DFT results

Crystal & Symmetry & Method & Remark & Magnetic moment [μB/atom] & expt. \\
\hline
magnetoplumbite (Fe12PbO19) & - & r2SCAN+rVV10 & - & 0.62 & saturation moment per atom 0.581 μB (M-type hexaferrite) \\
VCl3 & R-3, No. 148 & GGA-PBE & - & 0.50 & - \\
helvine (Mn4Be3Si3O12S) & - & SCAN & in its own antiferromagnetic order & 0.00 & - \\
red bronze Mo3KO9 & - & revPBE & - & 0.00 & - \\